{"compound": "monoclinic ZrO2", "space_group": "P2_1/c", "system": "Ba replacing Zr, charge -1, spin 1/2, about C1 symmetry, nucleus: Ba with 8 O at 2.39 to 3.28 Å, part of the defect, 4.45 Å from the atom with the most spin", "method": "HSE06", "remark": "this charge is never the stable one", "quadrupole coupling constant eQV_zz/h of ¹³⁷Ba [MHz]": -114, "quadrupolar asymmetry parameter ηQ": 0.70, "Voronoi atomic spin population ρ [electrons]": 0.022, "s contribution to the site's PAW-sphere spin magnetisation [electrons]": 0.002, "site-projected net spin of p character (PAW sphere) [electrons]": 0.015, "d-projected spin magnetization within the atom's PAW sphere [electrons]": 0.008}